DFT-r2SCAN predicts that Ta4Pt5Zn in P4/mmm has an average Bader volume per Ta atom of 13.3 Å^3, an average Bader volume per Pt atom of 18.7 Å^3 and an average Bader volume per Zn atom of 10.6 Å^3.

DFT-r2SCAN gives Sr2Mg3Au4Al in P-4m2 an average Bader volume per Sr atom of 20.3 Å^3, an average Bader volume per Mg atom of 7.1 Å^3, an average Bader volume per Au atom of 39.2 Å^3 and an average Bader volume per Al atom of 12.8 Å^3.

DFT-r2SCAN gives LaPt2Ga2 in P4/nmm an average Bader volume per La atom of 21.1 Å^3, an average Bader volume per Pt atom of 24.2 Å^3 and an average Bader volume per Ga atom of 14.0 Å^3.

r2SCAN+rVV10 gives Ba6As3S in P2_1/c an average Bader volume per Ba atom of 34.2 Å^3, an average Bader volume per As atom of 49.9 Å^3 and an average Bader volume per S atom of 36.4 Å^3.

DFT-r2SCAN predicts that Ca2MgF6 in P4_2/mnm has an average Bader volume per Ca atom of 11.8 Å^3, an average Bader volume per Mg atom of 4.6 Å^3 and an average Bader volume per F atom of 16.3 Å^3.

r2SCAN+U predicts that antifluorite Li5FeO4 has an average Bader volume per Li atom of 3.0 Å^3, an average Bader volume per Fe atom of 10.0 Å^3 and an average Bader volume per O atom of 17.6 Å^3.

r2SCAN+U predicts that LiTl2CoF6 in Immm has an average Bader volume per Li atom of 3.5 Å^3, an average Bader volume per Tl atom of 24.0 Å^3, an average Bader volume per Co atom of 7.2 Å^3 and an average Bader volume per F atom of 13.2 Å^3.

DFT-r2SCAN gives IrPdPt3 in P-1 an average Bader volume per Ir atom of 14.8 Å^3, an average Bader volume per Pd atom of 13.7 Å^3 and an average Bader volume per Pt atom of 15.4 Å^3.

DFT-r2SCAN gives PaZrCo2 in Amm2 an average Bader volume per Pa atom of 20.7 Å^3, an average Bader volume per Zr atom of 14.4 Å^3 and an average Bader volume per Co atom of 16.7 Å^3.

DFT-r2SCAN predicts that HfVMo in Imma has an average Bader volume per Hf atom of 15.5 Å^3, an average Bader volume per V atom of 14.0 Å^3 and an average Bader volume per Mo atom of 21.4 Å^3.

DFT-r2SCAN gives Nb2CoSi2 in Immm an average Bader volume per Nb atom of 14.2 Å^3, an average Bader volume per Co atom of 13.5 Å^3 and an average Bader volume per Si atom of 14.1 Å^3.

DFT-r2SCAN predicts that Rb2CeTeO6 in Fm-3m has an average Bader volume per Rb atom of 20.8 Å^3, an average Bader volume per Ce atom of 15.6 Å^3, an average Bader volume per Te atom of 8.7 Å^3 and an average Bader volume per O atom of 13.8 Å^3.